Simulation summary

[HSE] rutile titanium(IV) oxide (space group P4₂/mnm, #136), Pd substituting for Ti (Pd_Ti), charge -2, spin 1, about D2h symmetry, nucleus: Ti with 6 O at 1.86 to 2.03 Å, 3.53 Å from the atom with the most spin, mean of 4 alike (remark: hardly checked against measurements for such a metal; much of the isotropic part may be the PAW potential's error; the orbital term is left out, and may be large): A_iso(⁴⁷Ti) = 0.45 MHz
[r²SCAN+rVV10] OH-terminated α-cristobalite SiO₂(101) with 4.9 OH nm⁻² as single silanols, reaction O-GaEt2* + H2O2 → O-GaEt(OEt)* + H2O (oxidant's insertion; following O-H* + GaEt3 → O-GaEt2* + C2H6; the grafted Ga is bonded to one O and one OH of the surface), computational cell spanning 1.63 nm^2 (remark: the saddle covers only a later part of the step): zero-point correction to the activation barrier (from the start of the path) = -0.14 eV, zero-point vibrational energy (ZPVE) correction to the transition state energy with respect to the isolated reactants = 0.01 eV
[transition-state theory on HSE06-D3(BJ)//r²SCAN+rVV10] HfF₄(100), ligand transfer F* + TiCl4 → Cl* + TiFCl3, which hands Cl to a top Hf atom (originally bonded to 6 F; already with 2 Cl in place of as many F), in-plane supercell area: 1.52 nm2 (remark: r2SCAN+rVV10 missed its lab check on barriers; a higher saddle may lie on the way; other bonds change too; the barrier may be largely the molecule's release from another site; the products lie above the transition state; the saddle may be that of another motion): log10(rate/s⁻¹) per free site, from the gas at 1 Torr and 150 °C = 1.4, log10(rate/s⁻¹) per free site, from the gas at 1 Torr and 250 °C = 1.1, log10(rate/s⁻¹) per free site, from the gas at 1 Torr and 350 °C = 0.9, log10 of the unimolecular rate constant in s⁻¹ at 150 °C, adsorbed state to transition state = 5.0, log10 of the unimolecular rate constant in s⁻¹ at 250 °C, adsorbed state to transition state = 6.5, log10 of the unimolecular rate constant in s⁻¹ at 350 °C, adsorbed state to transition state = 7.5
[rev-vdW-DF2] AlH(CH₃)₂(ads) on Al₃Ta(110) (Al-term., 8.6 CH₃/nm² preadsorbed), periodic surface cell of 1.4 square nanometres (remark: this method missed its lab check on clean surfaces; an adsorbed state may be short-lived; the layer has a lower arrangement that the search missed): adsorption energy, with more negative values meaning stronger binding = -0.51 eV
[r²SCAN+rVV10] CO adsorbed on Co(0001), with a full layer of H in fcc hollows, coverage 1.19 per nm², intact: distortion energy of the surface on adsorption = 0.87 eV, deformation energy of the adsorbate = 0.12 eV, interaction energy of the strained adsorbate and surface in the distortion/interaction analysis = -1.63 eV, adsorption energy contribution from nonlocal vdW correlation = -0.19 eV, zero-point vibrational energy difference upon adsorption = 0.05 eV, highest harmonic wavenumber of the adsorbate = 1846 1/cm
[r²SCAN on PBEsol geometries] nickel monosilicide (space group Pnma, #62), randomly placed Zr atoms on Si sites, 3.1 defects per 100 lattice sites, i.e. 6% of the Si sublattice (remark: many defects may have changed form on relaxing): rough proportion of the projected density of states (PDOS) at the Fermi energy due to nickel = 78 %, rough proportion of the projected density of states (PDOS) at the Fermi energy due to silicon = 16 %, rough proportion of the projected density of states (PDOS) at the Fermi energy due to zirconium = 6 %
[HSE] disilicon dinitride oxide (space group Cmc2₁, #36), B substituting for Si (B_Si), total magnetic moment 2 μB for q = +1 and 1 μB for q = 0: offset ΔQ of the potential energy curve minima for charge states +1 and 0 = 1.15 amu^½ Å, largest atom displacement on changing charge state, +1/0 = 0.11 angstrom
[TASK on r²SCAN+rVV10 geometries] ferroelectric Pca2_1 Hf₀.₅Zr₀.₅O₂(001) film sandwiched between W(110) electrodes under short-circuit conditions, 8 cation planes thick, ordered alloy, bcc W strained to fit the film, abrupt single-domain model, polarization counted from cubic fluorite, with Zr in place of all the outermost cations at its top interface (remark: not checked against measurements): polarisation-induced change in mean electron barrier Δφn (both interfaces, up state minus down state) = 0.02 eV
[HSE] substitutional F at the O site in a-InGaZnO with In:Ga:Zn = 5:1:3, averaged over sites (remark: a learned potential made the glass; not checked against measurements; a lower hop is often missed; one hop doesn't show how mobile it is): lowest F hopping barrier, q = +1 = 1.47 eV
[harmonic transition-state theory on r²SCAN+rVV10//rev-vdW-DF2] reaction Ir(hfac)(CO)2* → Ir(CO)2* + hfac* on Ir(111) precovered with 4.3 C2H5 per nm², 1.61 nm² cell, hfac: hexafluoroacetylacetonate (remark: the same calculation in rev-vdW-DF2 missed its lab check on clean surfaces' barriers; the barrier may be too high, as the path starts above the reactants' lowest state; any barrier to entering the layer is left out; may be too fast, as any rise to the separated fragments isn't counted): log10 γ (reaction probability per gas-phase collision with the surface, no blocking by the layer, 300 °C) = -2.8
[r²SCAN] V substituting for Nb in amorphous NbN, averaged over sites (remark: a learned potential made the glass): q_Bader(V) = 1.36 e, volume of the Bader basin of V = 9.7 Å^3, magnetic moment of the vanadium atom, m(V) = 1.30 μ_B, dNN of V = 2.07 angstrom
[HSE06 on r²SCAN+rVV10 geometries] Hf₀.₅Zr₀.₅O₂:Ce (Pca2₁, Ce on 12.5% of cation sites), (111) film, 0% biaxial strain, one Hf₁₄Zr₁₄Ce₄O₆₄ SQS, lowest-barrier unconstrained switching path found, 32 f.u.: calculated energy band gap (at the transition state) = 3.97 eV
[ωB97M-V/SMD//B3LYP-D4] the second transition state in the aqueous cleavage of the Si-O bond of Si(OH)3-OSi(OH)3 (a cluster model of SiO2) by H3PO4, 4 further explicit waters, etchant at 1 mol/L, associative path; at this point: Si-O breaks and 4 H transfers: Wiberg bond index of the Si–O bond to the leaving group = 0.39, partial charge on the central Si from IAO population analysis = 1.89 e, IAO charge on the leaving O = -0.91 e
[PBEsol (partly with r²SCAN force constants) + T-matrix] rutile tin(IV) oxide (space group P4₂/mnm, #136), Al substituting for Sn (Al_Sn), charge-neutral, 1 unpaired spin (remark: not checked against measurements; leaves out scattering by the defect's spin or reorientation; sensitive to a small gap between the defect's levels): minimum resonant phonon-scattering frequency, sharp or broad, from the phase shifts δ(ω) = 2.7 THz
[RPBE at r²SCAN's lattice] hexagonal La2O3 (space group P-3m1), Al on La's site next to N on O's site, charge +4, at a 4-fold site of O, C1 symmetry, local vibrational mode: the 2nd highest of 6, an asymmetric O-N-O stretch (remark: its lab check passed, but had no case like this): harmonic wavenumber ν̃ = 902 1/cm
[PBEsol on HSE06 geometries] non-crystalline HfO₂ layer over a non-crystalline In₂O₃ underlayer, O vacancy with 2 La in place of 2 Hf beside it (charge +2; 1.5 Å into the amorphous HfO2 from the interface; nearest its centre are La at 1.7 Å, La at 1.7 Å and O at 2.1 Å) in a stack (remark: atoms' shifts narrowly missed their lab check; one small model of the interface; includes a wider rearrangement of the stack): defect-induced initial-state O 1s binding-energy shift for one atom 3.8 Å from the defect center (lower-valued of 2 site types at that distance) = -0.09 eV, defect-induced initial-state O 1s binding-energy shift for one atom 3.8 Å from the defect center (higher-valued of 2 site types at that distance) = 0.32 eV, defect-induced In 3d core-level binding-energy shift without final-state effects, for an individual atom 3.8 Å from the defect centre = 0.54 eV, defect-induced O 1s core-level binding-energy shift without final-state effects, for an individual atom 3.9 Å from the defect centre = 2.80 eV, defect-induced Hf 4f core-level binding-energy shift without final-state effects, for an individual atom 3.9 Å from the defect centre = 0.73 eV, defect-induced Hf 4f core-level binding-energy shift without final-state effects, for an individual atom 4.0 Å from the defect centre = -0.05 eV
[harmonic transition-state theory on RPBE//rev-vdW-DF2] bond cleavage in CH₃OH* to yield CH₂OH* and H* on Rh(111) with an acetylacetonate adlayer of 1.9 ligands nm⁻², 1.57 nm² cell, acac: acetylacetonate (remark: the barrier may be too high, as the path starts above the reactants' lowest state; any barrier to entering the layer is left out): log10 γ (reaction probability per gas-phase collision with the surface, no blocking by the layer, 300 °C) = -9.7
[r²SCAN] Ir interstitial in a-Ga₂O₃, net charge 0, mean of the cells (remark: a learned potential made the glass): Bader charge of Ir at the highest-energy point of the migration path = 0.31 e, total magnetization at the diffusion saddle point = 1 μ_B, minimum Ir–neighbour separation at the saddle point of the migration path = 1.93 angstrom, strain energy of the glass at the transition state of migration = 5.21 eV
[HISS] monoclinic zirconium(IV) oxide (space group P2₁/c, #14), C substituting for O (C_O), on O bonded to 3 Zr at 2.09 Å on average, magnetization 0 μB per cell at charge +4 and 1 μB per cell at charge +3 (remark: it has rearranged away from the named sites; the host also self-traps holes; such values missed their lab check): Eem for hole capture at q = +3 (vertical, if radiative) = 1.70 eV, E_opt (vertical), hole photoionization to the valence band from charge +4 = 4.50 eV
[optB86b-vdW] a parallel bilayer of CdI2-type PbCl2 in AbC AbC stacking, sites lettered from the bottom, anions in capitals (remark: not checked against measurements): valence band edge referenced to the upper vacuum level = -7.383 eV, CBM vs. vacuum (top surface) = -4.464 eV
[HSE] β-gallium sesquioxide (space group C2/m, #12), Mo substituting for Ga (Mo_Ga), charge +1, spin 1, on the Ga site with 6 O at a mean 2.00 Å, about C1 symmetry, nucleus: Ga with 4 O at 1.83 to 1.85 Å, 3.38 Å from the atom with the most spin (remark: the isotropic part lacks core polarization): smallest-magnitude principal value of the ⁶⁹Ga hyperfine tensor = 28.1 MHz, gallium-69 hyperfine parameter along the principal axis of second-strongest coupling = 28.3 MHz, principal value of A(⁶⁹Ga) with the greatest magnitude = 32.7 MHz
[r²SCAN+rVV10//rev-vdW-DF2] reaction hfac* → CF3CCHC(CF3)O* + O* on Al/Cu-terminated θ-CuAl2(101), hfac: hexafluoroacetylacetonate (remark: the same calculation in rev-vdW-DF2 missed its lab check; the surface itself rearranges; further bonds break past the saddle): forward activation barrier from the adsorbed reactant = 0.51 eV
[HSE06 on r²SCAN+rVV10 geometries] B3 (zinc blende) Al₀.₆₇Sc₀.₃₃N with 8.33% of the anion sites substituted by As, unstressed, disorder represented by a single Al₃₂Sc₁₆N₄₄As₄ quasirandom cell (remark: this method missed its lab check): calculated energy band gap (counting any defect levels) = 2.17 eV
[rev-vdW-DF2] H3SiNMe2 on the clean TiC(100) surface, intact molecule, surface coverage 0.82 nm^-2 (remark: at best metastable, as a reacted form is lower in r2SCAN+rVV10): shortest Si_ads–C_surf bond distance = 1.86 angstrom